DFT results

monoclinic KSb [P2$_{1}$/c], O replacing Sb, Wyckoff position 4e (0.32, 0.6, 0.29), at the chemical potential limit most favorable to the defect by r2SCAN+rVV10 with HSE06 band edges => formation energy (E$_{F}$ = E$_{g}$/2) 1.74 eV